[r2SCAN+rVV10 with PBEsol's Born charges and ε∞] Ruddlesden-Popper-type Ba₄Zr₃O₁₀, (001) layer, 0% equibiaxial strain, I4/mmm monodomain, Ruddlesden-Popper aristotype axes a ≤ b, constant-strain conditions at 0 K (remark: not checked against measurements): avg. static dielectric constant κ = 39.0, static out-of-plane permittivity = 27.5, ε_s along a = 44.7, static relative permittivity along the b axis = 44.7, static relative permittivity along the c axis = 27.5